{"formula": "Cs3F2Cl", "sg": "P-3m1", "xc": "HSE06", "calculated minimum direct band gap [eV]": 6.290}
{"formula": "orthorhombic FeSr2O3", "sg": "Immm", "xc": "PET-OMat-S (machine-learned potential)", "remark": "without LO-TO splitting", "ω_max(Γ) [cm^-1]": 541}